With DFT (r2SCAN), we obtain for W4Cr5 (space group I4/mmm) a bulk modulus B0 of 194 GPa.

Calculations on ordered Mg0.25Hg0.25Cd0.5Te (space group #121) with r2SCAN+rVV10 yield a total magnetic moment per atom of 0.00 μB/atom.

With r2SCAN+U, we obtain for the copper manganese oxide CuMn2O5 (space group #15) a ΔEf of -1.50 eV/atom.

Calculations on the strontium lanthanum copper sulfide SrLaCuS3 (space group #63) with DFT (r2SCAN) yield a r2SCAN high-frequency relative permittivity of 5.90.

Calculations on a (102) slab of Ru-Pd-Al compound RuPdAl2 (space group #123) with DFT (r2SCAN) yield a surface energy of 2.05 J m-2.

Calculations on the scandium cobalt phosphide Sc2Co12P7 (space group #174) with r2SCAN+rVV10 yield a ΔEf of -0.75 eV/atom.

Calculations on the gadolinium yttrium oxide Gd3YO6 (space group #148) with hybrid DFT (HSE06) yield a volume per atom of 15.6 A^3/atom.

With DFT (r2SCAN), we obtain for the Th-Zn-In compound Th2Zn2In (space group #65) a rigidity modulus of 35 GPa and a modulus of elasticity in tension of 92 GPa.